Computed values

1. cyclo[CCHCH(O)CHCH](ads) → CHCH(O)CHCHC(ads) on W(110): r2SCAN+rVV10//rev-vdW-DF2 (remark: not checked against measurements) Δ_rE for separately adsorbed species -0.73 eV